Computed values

[optB88-vdW on rev-vdW-DF2 geometries] bare anatase TiO2(101), ordered monolayer of the carboxylic acid C12H24O3 (R-COOH → RCOO* + H*, R = 11-hydroxyundecyl, H* on a surface anion), 2.58 molecules per nm², 1 per cell (remark: not checked against measurements): per-molecule reaction energy ΔEr (from the uncoated surface and gaseous reactant, ΔEr < 0 favorable) = -2.72 eV
[PBEsol on HSE06 geometries] ZnGaInO4 [P2/m], Sn_Ga-Li_Zn complex, Ga and Zn ordered in rows, charge +1, spin 1/2, about C1 symmetry, nucleus: Sn with 5 O at 1.96 to 2.08 Å, part of the defect, 4.14 Å from the atom with the most spin (remark: the isotropic part lacks core polarization): ¹¹⁹Sn isotropic hyperfine parameter = 10.2 MHz, ¹¹⁹Sn dipolar hyperfine coupling T (A∥ = a_iso + 2T) = -0.24 MHz